First-principles data

Crystal; Space group; System; Method; Remark; Result
[Bi(C2H3N3)2(H2O)6]³⁺ dissolved in water; -; "square antiprismatic, singlet, ligand bound by 2 ring N, protonated at ring N ×2; ligand, in any protonation state: 1,2,4-triazole"; B3LYP-D4/C-PCM with no outer waters; -; harmonic frequency of the highest-energy normal mode 3826 1/cm
gas-phase dissociative ionization e⁻ + Hf(NHMe)(NMe2)3 → Hf(NHMe)(NMe2)2⁺ + NMe2 + 2 e⁻; -; -; ωB97M-V//ωB97X-D3(BJ); not checked against measurements; thermochemical threshold at 0 K 9.42 eV
pristine W(110); -; "surface W atom (bonded to 10 W, and to F of the adsorbate; level with the adsorbate-free surface's top heavy atom; one of 5 alike) beside reacted SF4 (split into S (on W) and 4 × F (on W)), adsorbate coverage of 0.88 per nm²"; RPBE ΔSCF on r2SCAN+rVV10 geometries; "its lab check passed, but had no case like this; other products may be lower"; "W 4f7/2 BE (vs. EF, one-point calibration to experiment) 31.35 eV; EB(W 4f7/2) − EB(substrate W 4f7/2) -0.04 eV"
wurtzite-type Al0.67Sc0.33N with calcium substituted on 4.17% and hafnium on 4.17% of the cation sites; -; 0 GPa, Al28Sc16Hf2Ca2N48 quasirandom supercell, single configuration; r2SCAN+rVV10; -; "mean Born effective charge of Al, ⊥ c 2.67 e; mean Born dynamical charge of Al along [0001] or [001] (c axis) 2.77 e; mean Born effective charge of Sc, ⊥ c 3.00 e; mean Born dynamical charge of Sc along [0001] or [001] (c axis) 3.26 e; mean Born effective charge of Hf, ⊥ c 3.60 e; mean Born dynamical charge of Hf along [0001] or [001] (c axis) 4.39 e"
cubic carborundum (SiC); F-43m, cubic; interstitial Li at the core of the 30° Shockley partial dislocation with C core atoms, Burgers vector 1/6⟨112⟩, line along ⟨110⟩, glide plane (111), core structure: glide set, with its core atoms paired along the line, one defect per 12.3 Å of line; DFT-r2SCAN; -; "d_min(Li–X) in bulk, X = any neighboring atom, charge state +1 1.89 Å; Löwdin partial charge of Li in the bulk for the +1 charge state 0.78 e"
H2O2 oxidation of the Si-Si bond in SiH3-SiH3, a cluster model of silicon, in water; -; 1 M etchant, +2 explicit H2O, multi-step oxidation; DLPNO-CCSD(T)/CBS//B3LYP-D4 plus ωB97M-V/SMD solvation; "this method missed its lab check; the change with temperature is unreliable"; log10 of the per-bond transition state theory rate in s⁻¹ at 80 °C in 1 M etchant -7.2
zinc-blende GaP; F-43m; Si on Ga's site next to a vacancy of Ga, charge 0, spin 1, about Cs symmetry, nucleus: P with 3 Ga at 2.33 to 2.35 Å, 3.59 Å from the atom with the most spin; r2SCAN on HSE06 geometries; the isotropic part lacks core polarization; "isotropic ³¹P hyperfine coupling constant 182 MHz; dipolar ³¹P hyperfine coupling T (A∥ = A_iso + 2T) 23.8 MHz"
baddeleyite-type hafnium(IV) oxide; -; Sn–Ti complex (Sn_Hf–Ti_Hf), charge +1, spin 1/2, about C1 symmetry, nucleus: O with 3 Hf at 2.15 to 2.24 Å and 1 Ti at 2.24 Å, 2.83 Å from the atom with the most spin; r2SCAN on HSE06 geometries; -; "¹⁷O quadrupole coupling constant -1.66 MHz; local spin population from Voronoi analysis 0.020 electrons"